α-cristobalite SiO2(101) surface with 4.9 single silanol groups per nm², band of the bend of OH bonded to Si (mixed with the motion of the slab's own bonds; Si-O stretch of OH bonded to Si; the lower in wavenumber of 2 such; 2 modes per cell) at the reacting site after the step O-H* + HfCl4 → O-HfCl3* + HCl, lateral cell size 1.6 nm²
functional: PBEsol
remark: such values missed their lab check in r2SCAN+rVV10; the product may have lower forms; less sure, as it couples to atoms that were held
intensity-weighted average harmonic wavenumber: 847 cm-1

monoclinic HfO2 in P21/c, In on Hf's site next to Lu on Hf's site, net spin 1 μB at charge -1 and 0 μB at charge -2, in a metastable form at charge -2
functional: HISS
remark: one charge is never the lowest (negative U); the pair isn't bound at some charges; this method missed its lab check
(−/2−) CTL above the VBM: 1.56 eV
(−/2−) CTL below the CBM: 5.02 eV